Cu (copper) (Fm-3m), (111) cleavage with S replacing Cu atoms at the fracture plane, 1 S per 4 primitive in-plane unit cells (planar density 4.52 × 10¹⁴ cm⁻²), electrically neutral cell, fracture plane between layers initially 2.06 Å apart; r²SCAN; rigid separation energy (at a rigid opening of 0.25 Å): 0.186 J/m²; rigid separation energy (at a rigid opening of 0.45 Å): 0.475 J/m²; rigid separation energy (at a rigid opening of 0.65 Å): 0.773 J/m²; rigid separation energy (at a rigid opening of 0.9 Å): 1.105 J/m²; rigid separation energy (at a rigid opening of 1.4 Å): 1.578 J/m²; rigid separation energy (at a rigid opening of 2.2 Å): 1.945 J/m²
Pd2Al3 (P-3m1), cleavage on the (0001) plane, D513 structure, cut between atomic planes 1.50 Å apart, with Al outermost on both sides; r²SCAN; rigid separation energy (at a rigid opening of 0.15 Å): 0.085 J/m²; rigid separation energy (at a rigid opening of 0.3 Å): 0.307 J/m²; rigid separation energy (at a rigid opening of 0.45 Å): 0.597 J/m²; rigid separation energy (at a rigid opening of 0.6 Å): 0.915 J/m²; rigid separation energy (at a rigid opening of 0.8 Å): 1.338 J/m²; rigid separation energy (at a rigid opening of 1.05 Å): 1.818 J/m²
SrTiO3 (strontium titanate) (Pm-3m), (100) cleavage, cubic perovskite structure, cut between atomic planes 1.95 Å apart, with Sr and O outermost on one side and Ti and O on the other; r²SCAN (remark: in r2SCAN the structure is unstable, or nearly so, even before it's strained); rigid separation energy (at a rigid opening of 1.4 Å): 2.147 J/m²; rigid separation energy (at a rigid opening of 1.9 Å): 2.467 J/m²; rigid separation energy (at a rigid opening of 2.6 Å): 2.666 J/m²; rigid separation energy (at a rigid opening of 3.6 Å): 2.758 J/m²
Si (silicon) (Fd-3m), (111) cleavage with In replacing Si atoms at the fracture plane, 1 In per 4 primitive in-plane unit cells (planar density 1.95 × 10¹⁴ cm⁻²), electrically neutral cell, fracture plane between layers initially 2.36 Å apart; r²SCAN; rigid separation energy (at a rigid opening of 2.2 Å): 2.873 J/m²; rigid separation energy (rigidly separated, far apart): 3.019 J/m²
Ti (titanium) (P6_3/mmc), (0001) cleavage, cut across the 2.32 Å interlayer gap; r²SCAN (remark: in r2SCAN the structure is unstable, or nearly so, even before it's strained; r2SCAN probably overstates the clean faces' magnetism); rigid separation energy (at a rigid opening of 1.05 Å): 1.832 J/m²; rigid separation energy (at a rigid opening of 1.4 Å): 2.587 J/m²; rigid separation energy (at a rigid opening of 1.9 Å): 3.282 J/m²; rigid separation energy (at a rigid opening of 2.6 Å): 3.807 J/m²; rigid separation energy (at a rigid opening of 3.6 Å): 4.060 J/m²; rigid separation energy (rigidly separated, far apart): 4.100 J/m²
WSi2 (tungsten disilicide) (I4/mmm), (101) cleavage, C11b, Si termination on both faces, layer spacing 0.98 Å at the cleavage plane; r²SCAN; rigid separation energy (at a rigid opening of 1.05 Å): 3.412 J/m²; rigid separation energy (at a rigid opening of 1.4 Å): 4.076 J/m²; rigid separation energy (at a rigid opening of 1.9 Å): 4.450 J/m²; rigid separation energy (at a rigid opening of 2.6 Å): 4.664 J/m²; rigid separation energy (at a rigid opening of 3.6 Å): 4.789 J/m²; rigid separation energy (rigidly separated, far apart): 4.846 J/m²
Al (aluminum) (Fm-3m), (111) cleavage with Co replacing Al atoms at the fracture plane, 1 Co per 4 primitive in-plane unit cells (planar density 3.63 × 10¹⁴ cm⁻²), electrically neutral cell, fracture plane between layers initially 2.30 Å apart; r²SCAN; rigid separation energy (at a rigid opening of 0.25 Å): 0.176 J/m²; rigid separation energy (at a rigid opening of 0.45 Å): 0.468 J/m²; rigid separation energy (at a rigid opening of 0.51 Å): 0.563 J/m²; rigid separation energy (at a rigid opening of 0.65 Å): 0.782 J/m²; rigid separation energy (at a rigid opening of 0.9 Å): 1.129 J/m²; rigid separation energy (at a rigid opening of 1.4 Å): 1.593 J/m²
Ru (P63/mmc), cleavage through a sheet of Sc on Ru sites in the (0001) plane, 3.95 Sc per nm² or 1 per 4 primitive cells of the plane, neutral cell, cut between atomic planes 2.13 Å apart; r²SCAN; rigid separation energy (at a rigid opening of 2.2 Å): 4.890 J/m²; rigid separation energy (rigidly separated, far apart): 5.402 J/m²
RuAl (Pm-3m), cleavage on the (100) plane, cut between atomic planes 1.49 Å apart, with Ru outermost on one side and Al on the other; r²SCAN (remark: r2SCAN probably overstates the clean faces' magnetism); rigid separation energy (at a rigid opening of 0.15 Å): 0.137 J/m²; rigid separation energy (at a rigid opening of 0.3 Å): 0.488 J/m²; rigid separation energy (at a rigid opening of 0.45 Å): 0.950 J/m²; rigid separation energy (at a rigid opening of 0.6 Å): 1.484 J/m²; rigid separation energy (at a rigid opening of 0.67 Å): 1.743 J/m²; rigid separation energy (at a rigid opening of 0.8 Å): 2.221 J/m²
Nb (niobium) (Im-3m), (110) cleavage, cut across the 2.34 Å interlayer gap; r²SCAN; rigid separation energy (at a rigid opening of 1.4 Å): 2.783 J/m²; rigid separation energy (at a rigid opening of 1.9 Å): 3.544 J/m²; rigid separation energy (at a rigid opening of 2.6 Å): 4.121 J/m²; rigid separation energy (at a rigid opening of 3.6 Å): 4.427 J/m²; rigid separation energy (rigidly separated, far apart): 4.533 J/m²
C (Fd-3m), cleavage on the (111) plane, cut between atomic planes 1.54 Å apart; r²SCAN; rigid separation energy (at a rigid opening of 0.15 Å): 0.614 J/m²; rigid separation energy (at a rigid opening of 0.3 Å): 1.936 J/m²; rigid separation energy (at a rigid opening of 0.45 Å): 3.501 J/m²; rigid separation energy (at a rigid opening of 0.6 Å): 5.087 J/m²; rigid separation energy (at a rigid opening of 0.8 Å): 7.064 J/m²; rigid separation energy (at a rigid opening of 1.05 Å): 9.100 J/m²
IrAl (Pm-3m), cleavage on the (100) plane, cut between atomic planes 1.50 Å apart, with Al outermost on one side and Ir on the other; r²SCAN; rigid separation energy (at a rigid opening of 0.15 Å): 0.184 J/m²; rigid separation energy (at a rigid opening of 0.3 Å): 0.587 J/m²; rigid separation energy (at a rigid opening of 0.45 Å): 1.108 J/m²; rigid separation energy (at a rigid opening of 0.6 Å): 1.661 J/m²; rigid separation energy (at a rigid opening of 0.67 Å): 1.921 J/m²; rigid separation energy (at a rigid opening of 0.8 Å): 2.404 J/m²
Co (cobalt) (P6_3/mmc), (0001) cleavage through a layer of interstitial H, 1 H per 2 primitive in-plane unit cells (planar density 9.56 × 10¹⁴ cm⁻²), electrically neutral cell, fracture plane between layers initially 1.98 Å apart; PBEsol; rigid separation energy (at a rigid opening of 2.2 Å): 4.062 J/m²; rigid separation energy (rigidly separated, far apart): 4.284 J/m²
InP (indium phosphide) (F-43m), (110) cleavage through a layer of interstitial H, 4.05 H/nm² (1 per primitive 2D cell) in the cleavage plane, charge-neutral cell, interlayer spacing of 2.09 Å at the cut, both faces terminated by In and P; r²SCAN; rigid separation energy (at a rigid opening of 2.2 Å): 1.485 J/m²; rigid separation energy (rigidly separated, far apart): 1.602 J/m²
Rh (rhodium) (Fm-3m), (111) cleavage through a layer of interstitial H, 1 H per 4 primitive in-plane unit cells (planar density 4.0 × 10¹⁴ cm⁻²), electrically neutral cell, fracture plane between layers initially 2.19 Å apart; r²SCAN; rigid separation energy (rigidly separated, far apart): 4.120 J/m²
In (indium) (I4/mmm), (100) cleavage, body-centred tetragonal structure, cut between atomic planes 1.61 Å apart; r²SCAN (remark: in r2SCAN the structure is unstable, or nearly so, even before it's strained); rigid separation energy (at a rigid opening of 0.15 Å): 0.017 J/m²; rigid separation energy (at a rigid opening of 0.3 Å): 0.059 J/m²; rigid separation energy (at a rigid opening of 0.45 Å): 0.113 J/m²; rigid separation energy (at a rigid opening of 0.56 Å): 0.155 J/m²; rigid separation energy (at a rigid opening of 0.6 Å): 0.171 J/m²; rigid separation energy (at a rigid opening of 0.8 Å): 0.247 J/m²
MgO (magnesium oxide) (Fm-3m), (100) cleavage, magnesium and oxygen in the top layer of each fracture surface, split between planes spaced 2.10 Å apart; r²SCAN; rigid separation energy (at a rigid opening of 0.15 Å): 0.129 J/m²; rigid separation energy (at a rigid opening of 0.3 Å): 0.396 J/m²; rigid separation energy (at a rigid opening of 0.38 Å): 0.554 J/m²; rigid separation energy (at a rigid opening of 0.45 Å): 0.691 J/m²; rigid separation energy (at a rigid opening of 0.6 Å): 0.971 J/m²; rigid separation energy (at a rigid opening of 0.8 Å): 1.287 J/m²
MgF2 (magnesium fluoride) (P4_2/mnm), (001) cleavage, structure type: rutile, bulk interlayer distance at the cut: 1.52 Å, termination: Mg + F on each side; r²SCAN; rigid separation energy (at a rigid opening of 1.05 Å): 1.805 J/m²; rigid separation energy (at a rigid opening of 1.4 Å): 2.233 J/m²; rigid separation energy (at a rigid opening of 1.9 Å): 2.596 J/m²; rigid separation energy (at a rigid opening of 2.6 Å): 2.827 J/m²; rigid separation energy (at a rigid opening of 3.6 Å): 2.931 J/m²; rigid separation energy (rigidly separated, far apart): 2.968 J/m²
InAs (F-43m), cleavage on the (110) plane, cut between atomic planes 2.16 Å apart, with In and As outermost on both sides; r²SCAN; rigid separation energy (at a rigid opening of 1.05 Å): 1.038 J/m²; rigid separation energy (at a rigid opening of 1.4 Å): 1.356 J/m²; rigid separation energy (at a rigid opening of 1.9 Å): 1.647 J/m²; rigid separation energy (at a rigid opening of 2.6 Å): 1.837 J/m²; rigid separation energy (at a rigid opening of 3.6 Å): 1.917 J/m²; rigid separation energy (rigidly separated, far apart): 1.941 J/m²
GaN (gallium nitride) (P6_3mc), (10-10) cleavage, hexagonal wurtzite, split between atomic layers originally 1.84 Å apart, Ga and N in both surface layers; r²SCAN; rigid separation energy (at a rigid opening of 1.4 Å): 3.795 J/m²; rigid separation energy (at a rigid opening of 1.9 Å): 4.318 J/m²; rigid separation energy (at a rigid opening of 2.6 Å): 4.616 J/m²; rigid separation energy (at a rigid opening of 3.6 Å): 4.742 J/m²; rigid separation energy (rigidly separated, far apart): 4.783 J/m²
Ir (Fm-3m), cleavage on the (310) plane, cut between atomic planes 0.61 Å apart; r²SCAN; rigid separation energy (at a rigid opening of 1.05 Å): 3.735 J/m²; rigid separation energy (at a rigid opening of 1.4 Å): 4.785 J/m²; rigid separation energy (at a rigid opening of 1.9 Å): 5.844 J/m²; rigid separation energy (at a rigid opening of 2.6 Å): 6.624 J/m²; rigid separation energy (at a rigid opening of 3.6 Å): 7.009 J/m²; rigid separation energy (rigidly separated, far apart): 7.119 J/m²
Ge (germanium) (Fd-3m), (111) cleavage through a layer of interstitial H, 7.16 H atoms/nm² (1 per primitive in-plane cell), charge-neutral supercell, cleaved between atomic layers 2.46 Å apart; r²SCAN (remark: the electronic state may change as the cut opens; the guests' form in the crystal is probably only metastable); rigid separation energy (at a rigid opening of 2.2 Å): 0.532 J/m²; rigid separation energy (rigidly separated, far apart): 0.557 J/m²
AlN (aluminum nitride) (P6_3mc), (01-12) cleavage, wurtzite structure, a corrugated cut whose sides interlock by 0.61 Å, with N outermost on both sides; r²SCAN (remark: may depend on the slab's thickness; this cut was chosen for its relaxed work, and a flat one may break fewer bonds); rigid separation energy (rigidly separated, far apart): 9.090 J/m²
HfSi2 (Cmcm), cleavage on the (001) plane, C49 structure, axes c < a < b, cut between atomic planes 1.82 Å apart, with Hf and Si outermost on both sides; r²SCAN; rigid separation energy (at a rigid opening of 1.05 Å): 2.415 J/m²; rigid separation energy (at a rigid opening of 1.4 Å): 2.825 J/m²; rigid separation energy (at a rigid opening of 1.9 Å): 3.106 J/m²; rigid separation energy (at a rigid opening of 2.6 Å): 3.275 J/m²; rigid separation energy (at a rigid opening of 3.6 Å): 3.395 J/m²; rigid separation energy (rigidly separated, far apart): 3.458 J/m²
Fe (iron) (Im-3m), (110) cleavage with Pd replacing Fe atoms at the fracture plane, 1 Pd per 4 primitive in-plane unit cells (planar density 4.55 × 10¹⁴ cm⁻²), electrically neutral cell, fracture plane between layers initially 1.97 Å apart; PBEsol; rigid separation energy (at a rigid opening of 0.25 Å): 0.398 J/m²; rigid separation energy (at a rigid opening of 0.45 Å): 1.033 J/m²; rigid separation energy (at a rigid opening of 0.55 Å): 1.384 J/m²; rigid separation energy (at a rigid opening of 0.65 Å): 1.736 J/m²; rigid separation energy (at a rigid opening of 0.9 Å): 2.560 J/m²; rigid separation energy (at a rigid opening of 1.4 Å): 3.776 J/m²
PbS (lead sulfide) (Fm-3m), (100) cleavage, lead and sulfur in the top layer of each fracture surface, split between planes spaced 2.99 Å apart; r²SCAN; rigid separation energy (at a rigid opening of 0.15 Å): 0.026 J/m²; rigid separation energy (at a rigid opening of 0.3 Å): 0.083 J/m²; rigid separation energy (at a rigid opening of 0.45 Å): 0.152 J/m²; rigid separation energy (at a rigid opening of 0.6 Å): 0.222 J/m²; rigid separation energy (at a rigid opening of 0.8 Å): 0.308 J/m²; rigid separation energy (at a rigid opening of 1.05 Å): 0.397 J/m²
CoSi2 (cobalt disilicide) (Fm-3m), (311) cleavage, CaF2-type, cut across a 0.40 Å interplanar gap to give one Co- and one Si-terminated surface; r²SCAN (remark: may be of another magnetic state; r2SCAN probably overstates the clean faces' magnetism); rigid separation energy (at a rigid opening of 0.15 Å): 0.146 J/m²; rigid separation energy (at a rigid opening of 0.3 Å): 0.495 J/m²; rigid separation energy (at a rigid opening of 0.45 Å): 0.941 J/m²; rigid separation energy (at a rigid opening of 0.51 Å): 1.129 J/m²; rigid separation energy (at a rigid opening of 0.6 Å): 1.411 J/m²; rigid separation energy (at a rigid opening of 0.8 Å): 2.008 J/m²
TiC (titanium carbide) (Fm-3m), (110) cleavage, titanium and carbon in the top layer of each fracture surface, split between planes spaced 1.53 Å apart; r²SCAN; rigid separation energy (at a rigid opening of 1.4 Å): 5.928 J/m²; rigid separation energy (at a rigid opening of 1.9 Å): 7.129 J/m²; rigid separation energy (at a rigid opening of 2.6 Å): 7.947 J/m²; rigid separation energy (at a rigid opening of 3.6 Å): 8.345 J/m²; rigid separation energy (rigidly separated, far apart): 8.484 J/m²
MoSi2 (I4/mmm), cleavage on the (100) plane, C11b structure, cut between atomic planes 1.60 Å apart, with Mo and Si outermost on both sides; r²SCAN; rigid separation energy (at a rigid opening of 0.15 Å): 0.166 J/m²; rigid separation energy (at a rigid opening of 0.3 Å): 0.582 J/m²; rigid separation energy (at a rigid opening of 0.45 Å): 1.144 J/m²; rigid separation energy (at a rigid opening of 0.6 Å): 1.774 J/m²; rigid separation energy (at a rigid opening of 0.8 Å): 2.617 J/m²; rigid separation energy (at a rigid opening of 1.05 Å): 3.537 J/m²
AuAl2 (purple plague) (Fm-3m), (111) cleavage, C1 (fluorite) structure, split across an interplanar gap of 1.73 Å, exposing aluminum on each side; r²SCAN; rigid separation energy (at a rigid opening of 0.15 Å): 0.087 J/m²; rigid separation energy (at a rigid opening of 0.3 Å): 0.286 J/m²; rigid separation energy (at a rigid opening of 0.45 Å): 0.535 J/m²; rigid separation energy (at a rigid opening of 0.49 Å): 0.605 J/m²; rigid separation energy (at a rigid opening of 0.6 Å): 0.781 J/m²; rigid separation energy (at a rigid opening of 0.8 Å): 1.112 J/m²
Be (beryllium) (P6_3/mmc), (10-11) cleavage, cut across the 1.43 Å interlayer gap; r²SCAN; rigid separation energy (at a rigid opening of 0.15 Å): 0.150 J/m²; rigid separation energy (at a rigid opening of 0.3 Å): 0.521 J/m²; rigid separation energy (at a rigid opening of 0.45 Å): 1.018 J/m²; rigid separation energy (at a rigid opening of 0.6 Å): 1.569 J/m²; rigid separation energy (at a rigid opening of 0.8 Å): 2.310 J/m²; rigid separation energy (at a rigid opening of 1.05 Å): 3.017 J/m²
Au (gold) (Fm-3m), (111) cleavage, cut across the 2.38 Å interlayer gap; r²SCAN; rigid separation energy (at a rigid opening of 1.4 Å): 1.324 J/m²; rigid separation energy (at a rigid opening of 1.9 Å): 1.539 J/m²; rigid separation energy (at a rigid opening of 2.6 Å): 1.683 J/m²; rigid separation energy (at a rigid opening of 3.6 Å): 1.744 J/m²; rigid separation energy (rigidly separated, far apart): 1.760 J/m²